Computed values

When Mg2Ge2PBi3 (C2) (+4.5% shear strain between [001] and [010]) is calculated with r²SCAN, the E_strain is 3.734 meV per atom and the shearing stress is 0.886 GPa. When LuOsSi3 (I4mm) is calculated with HSEsol+SOC, the cell volume per atom is 16 A^3/atom. When Mg3ZnSeTe3 (Cm) (+1.5% biaxial strain in the (100) plane) is calculated with HSE06, the cell parameter a is 14.55 Å, the unit-cell parameter b is 4.488 Å, the cell parameter along the c axis is 7.779 Å, the calculated density is 3.984 g/cm3, the average distance from each atom to its closest neighbor is 2.660 Å and the smallest first-neighbour distance of selenium is 2.545 Å. When V3Ru (Pm-3n) (on the lattice of V3Co) is calculated with LDA (remark: doubtful: the average over energy may be far from the value at the Fermi level itself, and can even change the other way), the density of states N(E) averaged over approximately E_F ± 0.2 eV is 0.776 states/eV per atom. When CdSnSeTe (R3m) is calculated with WC, the m_e* is 0.44 mₑ. When Mn5Al2 (R-3m) is calculated with r²SCAN, the density of states N(E) averaged over approximately E_F ± 0.2 eV is 0.533 states/eV per atom, the spin polarization P close to the Fermi level is 4.29 % and the largest local magnetic moment (spin contribution) is 3.500 Bohr magnetons. When LaCO3F (P-62m) (+2.4% shear strain between [0001] and [11-20]) is calculated with HISS+SOC, the theoretical direct gap E_g,dir is 8.136 eV. When Ba3Ti2O7 (I4/mmm) is calculated with PBEsol, the m_e* is 0.62 mₑ.